Calculated properties

At the r2SCAN meta-GGA level, rhombohedral RbNaMn<sub>2</sub>N<sub>4</sub> (R3) shows a formation enthalpy of -0.26 eV atom⁻¹. According to r²SCAN+U, triclinic CoGa<sub>3</sub>O<sub>6</sub> (P-1) has a formation enthalpy of -1.88 eV atom⁻¹. At the HSEsol level, orthorhombic Li<sub>2</sub>CdSiS<sub>4</sub> (Pna2<sub>1</sub>) shows a formation enthalpy of -1.10 eV atom⁻¹. At the HSE06 hybrid DFT level, monoclinic Ag<sub>2</sub>GeTe<sub>3</sub> (Cc) shows a formation enthalpy of -0.15 eV atom⁻¹. At the r2SCAN meta-GGA level, orthorhombic EuTaWB<sub>6</sub> (Imm2) shows a formation enthalpy of -0.50 eV atom⁻¹. At the r2SCAN meta-GGA level, trigonal LiVAlH<sub>6</sub> (P-31c) shows a formation enthalpy of -0.16 eV atom⁻¹. At the r²SCAN+rVV10 level, cubic Rb<sub>2</sub>PbCl<sub>6</sub> (rubidium hexachloroplumbate(IV)) (Fm-3m) shows a formation enthalpy of -1.63 eV atom⁻¹. In the lab, it shows a formation enthalpy of -1293 kJ/mol (single crystal, 298 K). At the HSE06 hybrid DFT level, cubic Na<sub>2</sub>PdPtH<sub>6</sub> (Fm-3m) shows a formation enthalpy of -0.35 eV atom⁻¹. At the r2SCAN meta-GGA level, monoclinic CsPtP (P2<sub>1</sub>/c) shows a formation enthalpy of -0.73 eV atom⁻¹. At the r2SCAN meta-GGA level, Ba2Ni3N2 (Cmce) shows a formation enthalpy of -0.49 eV atom⁻¹. At the r²SCAN+U level, monoclinic Ag<sub>2</sub>CuFeO<sub>4</sub> (P2/m) shows a formation enthalpy of -0.87 eV atom⁻¹. At the r2SCAN meta-GGA level, monoclinic NaLiGeO<sub>3</sub> (Cc) shows a formation enthalpy of -2.03 eV atom⁻¹.